| Formula | Symmetry | System | Theory | Remark | Result |
|---|---|---|---|---|---|
| In-Sn compound In₅Sn₇ | I4mm, tetragonal | - | RPBE | - | electronic DOS in a window of about ±0.4 eV centered on the Fermi energy 0.523 states/eV per atom |
| vanadium sulfide (VS) | R3̄m, rhombohedral | - | WC | doubtful | electronic DOS in a window of about ±0.4 eV centered on the Fermi energy 0.654 states/eV per atom |
| iron carbide (Fe₃C) | Pnma, orthorhombic | +0.75% biaxial strain in the (100) plane | GGA-PBEsol | doubtful | electronic DOS in a window of about ±0.4 eV centered on the Fermi energy 0.879 states/eV per atom; average in-plane stress (σxx + σyy)/2 (tensile > 0) 3.120 GPa |
| NbPt3S6Se2 | P2/m | at 6 GPa | DFT-LDA | doubtful | electronic DOS in a window of about ±0.4 eV centered on the Fermi energy 0.375 states/eV per atom |
| Al3Ga3N4As2 | Amm2 | at 10 GPa | GGA-PBEsol | - | electronic DOS in a window of about ±0.4 eV centered on the Fermi energy 0.204 states/eV per atom |
| iron thallium telluride (Fe₃TlTe₃) | P6₃/m, hexagonal | - | TPSS | - | electronic DOS in a window of about ±0.4 eV centered on the Fermi energy 0.604 states/eV per atom; near-EF spin polarization 39.46 %; largest on-site spin moment 2.128 μB |
| NbZrTi2O8 | I-4m2 | - | GGA-PBEsol | - | electronic DOS in a window of about ±0.4 eV centered on the Fermi energy 0.254 states/eV per atom; near-EF spin polarization 24.42 %; largest on-site spin moment 0.446 μB |
| hafnium zirconium titanium nitride (HfZrTiN₃) | P3m1, trigonal | -0.8% biaxial strain in the (0001) plane | r²SCAN | - | electronic DOS in a window of about ±0.4 eV centered on the Fermi energy 0.339 states/eV per atom; ΔE vs. the undeformed cell 2.454 meV/atom; average in-plane stress (σxx + σyy)/2 (tensile > 0) -4.271 GPa |
| Au-Cu-Sn compound Au₅CuSn₆ | P3̄m1, trigonal | - | PBE+D3(BJ) | - | electronic DOS in a window of about ±0.4 eV centered on the Fermi energy 0.324 states/eV per atom |
| titanium aluminum selenide (Ti₂AlSe₄) | Fd3̄m, cubic | at 9 GPa | GGA-PBEsol | - | electronic DOS in a window of about ±0.4 eV centered on the Fermi energy 0.710 states/eV per atom; near-EF spin polarization 6.15 % |
| hafnium zirconium nitride (Hf₅ZrN₆) | P6̄m2, hexagonal | -3.6% biaxial strain in the (11-20) plane | RPBE | - | electronic DOS in a window of about ±0.4 eV centered on the Fermi energy 0.210 states/eV per atom |
| Nb₄C₃Si | P6₃/mmc, hexagonal | - | r2SCAN+rVV10 | doubtful | electronic DOS in a window of about ±0.4 eV centered on the Fermi energy 0.380 states/eV per atom |